Computed values

compound	symmetry	system	theory	remark	unstable stacking fault energy γ_usf with in-plane relaxation also allowed [mJ/m²]	fractional slip displacement at the energy maximum, with lateral as well as normal relaxation
hexagonal SiC	P6₃mc, no. 186	slip by 1/3[2-1-10] on (0001), 4H polytype, shuffle set, n = 10×10²⁰ cm⁻³	r²SCAN	not checked against measurements	3607	0.5